L12 PtNi$_{3}$ by r2SCAN+rVV10 => average DOS within approximately ±0.4 eV of the Fermi level 1.133 states/eV per atom, degree of spin polarisation around E$_{F}$ -71.74 %, highest spin magnetic moment among all atomic sites 0.873 μB
Ag$_{2}$CuSbSe$_{4}$ in I-42m by GGA-PBEsol => average DOS within approximately ±0.4 eV of the Fermi level 0.413 states/eV per atom, Hill-averaged shear modulus G$_{H}$ 13.79 GPa, Hill-averaged Young's modulus 38.40 GPa, elastic stiffness constant C$_{11}$ 68.62 GPa, elastic stiffness constant C$_{12}$ 51.62 GPa, elastic stiffness constant C$_{13}$ 55.55 GPa
9R-BaRuO3 in R-3m, +1.8% shear strain between [1-100] and [11-20] by r2SCAN+SOC => average DOS within approximately ±0.4 eV of the Fermi level 0.581 states/eV per atom
Ca$_{10}$CuAg in I4/mmm, +2.4% biaxial strain in the (110) plane, other dimensions held by HISS => average DOS within approximately ±0.4 eV of the Fermi level 0.793 states/eV per atom, strain-induced change in total energy 6.585 meV/atom, average in-plane stress (tensile positive) 1.065 GPa
Ir$_{4}$PdAuZn$_{6}$ in I4/mmm, +2% uniaxial strain along [001] by BLYP => average DOS within approximately ±0.4 eV of the Fermi level 0.459 states/eV per atom
HfNb$_{5}$N$_{6}$ in P-6m2 by LDA => average DOS within approximately ±0.4 eV of the Fermi level 0.245 states/eV per atom
hcp titanium by HSE06 => average DOS within approximately ±0.4 eV of the Fermi level 0.670 states/eV per atom
HfTi2Au9 in P-3m1 by r²SCAN => average DOS within approximately ±0.4 eV of the Fermi level 0.879 states/eV per atom, degree of spin polarisation around E$_{F}$ 30.84 %, highest spin magnetic moment among all atomic sites 1.508 μB, E$_{mix}$ (ref. TiAu$_{3}$ and HfAu$_{3}$, both Pm-3m) -4.136 meV/atom